| Compound | Functional | Remark | Result |
|---|---|---|---|
| interface of Al$_{0.875}$Ga$_{0.125}$N with AlN, pseudomorphic on AlN(0001) | HSE06+SOC | - | electron barrier from the first layer into the second 0.272 eV; calculated first layer's gap 5.33 eV; calculated second layer's gap 5.64 eV |
| interface of SrTiO$_3$ with CaHfO$_3$, pseudomorphic on AgNbO$_3$(001) | a dielectric-dependent hybrid+SOC | this method failed a lab check: barrier for electrons | electron barrier from the first layer into the second 2.60 eV |
| interface of Si$_{0.09375}$Ge$_{0.90625}$ with Hg$_{0.1875}$Zn$_{0.8125}$S$_{0.6875}$Se$_{0.125}$Te$_{0.1875}$, pseudomorphic on GaAs(110) | HSE06+SOC | this method failed a lab check: barrier for electrons | electron barrier from the first layer into the second -0.227 eV |
| interface of In$_{0.25}$Ga$_{0.75}$As with In$_{0.5}$Al$_{0.5}$As$_{0.875}$Sb$_{0.125}$, pseudomorphic on InP(001) | HSE06+SOC | - | electron barrier from the first layer into the second 0.436 eV; hole barrier from the first layer into the second 0.160 eV; calculated first layer's gap 0.609 eV; calculated second layer's gap 1.21 eV |
| interface of Si with Si$_{0.53125}$Ge$_{0.46875}$, pseudomorphic on Si$_{0.53125}$Ge$_{0.46875}$(001) | HSE06+SOC | - | electron barrier from the first layer into the second 0.410 eV; hole barrier from the first layer into the second -0.250 eV; calculated first layer's gap 0.814 eV; calculated second layer's gap 0.975 eV |
| In0.1875Al0.375Ga0.4375As/In0.4375Al0.4375Ga0.125As0.8125Sb0.1875 on InP(001) | HSE06+SOC | - | electron barrier from the first layer into the second 0.0293 eV; hole barrier from the first layer into the second -0.0939 eV; calculated first layer's gap 1.21 eV; calculated second layer's gap 1.15 eV |
| interface of Al$_{0.8125}$Ga$_{0.1875}$Sb with In$_{0.125}$Al$_{0.5625}$Ga$_{0.3125}$As$_{0.125}$Sb$_{0.875}$, pseudomorphic on InAs$_{0.9375}$Sb$_{0.0625}$(001) | HSE06+SOC | - | electron barrier from the first layer into the second -0.0670 eV; hole barrier from the first layer into the second -0.0753 eV; calculated first layer's gap 1.38 eV; calculated second layer's gap 1.24 eV |
| interface of InAs$_{0.5625}$Sb$_{0.4375}$ with Al$_{0.1875}$Ga$_{0.8125}$Sb, pseudomorphic on InP$_{0.5}$Sb$_{0.5}$(001) | HSE06+SOC | a layer has next to no gap | electron barrier from the first layer into the second 0.727 eV; hole barrier from the first layer into the second -0.156 eV; calculated first layer's gap 0.0342 eV; calculated second layer's gap 0.606 eV |
| Zn0.1875Cd0.8125Se/Cd0.5Mg0.5S on InP(001) | HSE06+SOC | - | electron barrier from the first layer into the second 0.611 eV; hole barrier from the first layer into the second 0.951 eV; calculated first layer's gap 1.46 eV; calculated second layer's gap 3.02 eV |
| interface of Zn$_{0.4375}$Cd$_{0.5625}$Se with Hg$_{0.1875}$Cd$_{0.5}$Mg$_{0.3125}$S, pseudomorphic on Zn$_{0.625}$Cd$_{0.375}$Se(001) | HSE06+SOC | - | electron barrier from the first layer into the second -0.0612 eV; hole barrier from the first layer into the second 0.690 eV; calculated first layer's gap 1.67 eV; calculated second layer's gap 2.30 eV |
| interface of Si with Si$_{0.40625}$Ge$_{0.59375}$, pseudomorphic on Si(001) | HSE06+SOC | - | electron barrier from the first layer into the second 0.210 eV; hole barrier from the first layer into the second -0.620 eV; calculated first layer's gap 1.12 eV; calculated second layer's gap 0.713 eV |
| interface of Si with Si$_{0.6875}$Ge$_{0.3125}$, pseudomorphic on Ge(110) | HSE06+SOC | - | electron barrier from the first layer into the second 0.179 eV; hole barrier from the first layer into the second -0.171 eV; calculated first layer's gap 0.845 eV; calculated second layer's gap 0.853 eV |